DFT results

Crystal	Case	Functional	Remark	log10 of the net turnover frequency in s⁻¹ at 150 °C, neglecting competing reactions	log10 of the net turnover frequency in s⁻¹ at 250 °C, neglecting competing reactions	log10 of the net turnover frequency in s⁻¹ at 350 °C, neglecting competing reactions
amorphous SiO$_{2}$ surface bearing 4.1 OH groups per nm²	reaction O-H* + Ru(tmm)(CO)3 → O-Ru(CO)3(tmm·H)* (Ru(tmm)(CO)3 = tricarbonyl(trimethylenemethane)ruthenium) at a full inhibitor layer of acetic acid (bound by AcOH + OH* → C2H3O2* + H2O; 3.4 per nm²), 1.45 nm² surface unit cell, gas-phase pressure of 10 Pa	transition-state theory on optB88-vdW//r2SCAN+rVV10	not checked against measurements; an unconfirmed saddle; one patch of a glass that a learned potential made; the product can fall back, so it assumes a further step that takes 1 s; the slab has a lower form; with estimated vibrations	-22.2	-20.7	-19.7